Computed values

* YSiTe3 (space group P-31m), sheet, 3 layers: rVV10 electron affinity (EA) 4.88 eV
* LaO3(001) surface (space group Cmcm, No. 63), 8.3 Å slab: PBEsol electron affinity (EA) 3.67 eV